First-principles data

Crystal & Space group & System & Theory & Remark & Formation enthalpy [eV] \\
\hline
Co$_6$Ni$_3$Cu & Amm2, #38 & neutral Ni vacancy (VNi) (next to 8 Co, 2 Cu and 2 Ni), 30 atoms per supercell, pure elements as reference & SevenNet-0 (machine-learned potential) & - & 0.93 \\
Hf$_4$ZrS$_2$Se$_8$ & P3m1, #156 & neutral Se vacancy (VSe) (site 6 of 8), 45 atoms per supercell, pure elements as reference & rVV10 & - & 3.50 \\
Y$_3$Cu$_2$Al & P4/mmm, #123 & neutral Cu on the Al site (CuAl), 24 atoms per supercell, pure elements as reference & SevenNet-0 (machine-learned potential) & - & 0.57 \\
La$_3$GeN & C2/m, #12 & neutral H interstitial (H$_{i}$), 30 atoms per supercell, pure elements as reference & DFT (PBEsol) & - & -0.30 \\
Fe$_6$BSi$_2$ & P31m, #157 & neutral Fe on the Si site (FeSi), 27 atoms per supercell, pure elements as reference & r2SCAN+rVV10 & - & 1.65 \\
Al$_3$PAs$_2$ & Pm, #6 & neutral P on the Al site (PAl) (site 3 of 6), 48 atoms per supercell, pure elements as reference & MACE-MPA-0 (machine-learned potential) & - & 2.08 \\
AgTeF$_6$ & Fm-3m, #225 & neutral Ag vacancy (VAg), 32 atoms per supercell, pure elements as reference & DFT (PBEsol) & - & 0.57 \\
InCrO$_3$ & R-3, #148 & neutral H interstitial (H$_{i}$), 40 atoms per supercell, pure elements as reference & DFT (PBEsol) & - & 1.50 \\
Au$_2$Ag & Pnma, #62 & neutral Au on the Ag site (AuAg), supercell of 24 atoms, under gold-rich conditions & PET-OMat-S (machine-learned potential) & - & -0.05 \\
Y$_8$GeSe$_3$S$_3$ & R-3m, #166 & neutral C interstitial (C$_{i}$), 30 atoms per supercell, pure elements as reference & PET-OMat-S (machine-learned potential) & - & -1.15 \\
YNb$_3$Fe$_8$ & P3m1, #156 & neutral Fe vacancy (VFe) (next to 6 Fe, 3 Nb and 3 Y), 36 atoms per supercell, pure elements as reference & r2SCAN+rVV10 & doubtful: it includes the strain energy of another functional's geometry & 2.16 \\
Rb$_4$Fe$_2$S$_5$ & P-1, #2 & neutral Rb vacancy (VRb) (next to 6 S), 44 atoms per supercell, pure elements as reference & HSE06 hybrid DFT & not the ground state; doubtful: it includes the strain energy of another functional's geometry & 2.69 \\